First-principles data

formula & system & functional & remark & A$_{iso}$(²⁹Si) [MHz] & A$_{dip}$(²⁹Si) (A∥ = A$_{iso}$ + 2A_dip) [MHz] \\
\hline
low quartz (SiO$_{2}$) & N on the O site complexed with Mg on the Si site (NO–MgSi), charge +1, spin 1, about C1 symmetry, nucleus: Si with 3 O at 1.59 to 1.60 Å and 1 N at 1.93 Å, 1.93 Å from the atom with the most spin & HSE & the isotropic part lacks core polarization & -19.3 & -2.74 \\